DFT results

Task: estimate the r²SCAN+D3(BJ)-ATM result for trigonal ZrTi$_3$Zn$_8$ in P3m1.
Answer: density of states N(E) averaged over approximately E$_F$ ± 0.4 eV 0.435 states/eV per atom, spin polarization around the Fermi energy -7.38 % and maximum local spin moment 1.420 Bohr magnetons

Task: estimate the BLYP result for the neutral Ni self-interstitial (Ni$_{\mathrm{i}}$) in trigonal Ni$_2$Cu$_4$Al$_9$ in P$\bar{3}$m1 (45-site supercell, all Δμ = 0 relative to the elemental phases) (remark: doubtful: it includes the strain energy of another functional's geometry).
Answer: E$_f$ -0.58 eV